Simulation summary

Sc₂HfAg (space group P4/mmm) / DFT-PBEsol / formation energy from the elements: -0.14 eV atom⁻¹
HfZrTiTe₆ (space group R3) / optB86b-vdW (remark: doubtful: it includes the strain energy of another functional's geometry) / formation energy from the elements: -0.80 eV atom⁻¹
ordered AgI₀.₂₅Cl₀.₂₅Br₀.₅ (space group I4̄) / DFT-HSE06 / formation energy from the elements: -0.55 eV atom⁻¹
Cu2CdZrS2Se2 (space group Fmm2) / DFT-r2SCAN / formation energy from the elements: -0.84 eV atom⁻¹
BaCa₂I₆ (space group R3̄m) / r²SCAN+rVV10 / formation energy from the elements: -2.14 eV atom⁻¹
Nb₂AuC (space group P6₃/mmc) / MS-PBEl / formation energy from the elements: -0.48 eV atom⁻¹
HfWN₂ (space group P6̄m2) / vdW-DF3-opt1 (remark: doubtful: it includes the strain energy of another functional's geometry) / formation energy from the elements: -1.00 eV atom⁻¹
TiZnRhGa (space group I4̄m2) / SOGGA / formation energy from the elements: -0.55 eV atom⁻¹
lutetium disilicate (Lu₂Si₂O₇) (space group Fd3̄m) / MACE-MPA-0 (machine-learned potential) / formation energy from the elements: -3.31 eV atom⁻¹
rubidium hexabromotitanate(IV) (Rb₂TiBr₆) (space group I4/m) / DFT (LDA) / formation energy from the elements: -1.92 eV atom⁻¹ [expt.: Rb2TiBr6 (Fm-3m): formation enthalpy = -1517 kJ/mol]
FeMn₂Pt₂Ni₄ (space group Immm) / BLYP (remark: not the ground state; doubtful: it includes the strain energy of another functional's geometry) / formation energy from the elements: -0.07 eV atom⁻¹
LaRuNi (space group Imma) / PET-OMat-S (machine-learned potential) / formation energy from the elements: -0.25 eV atom⁻¹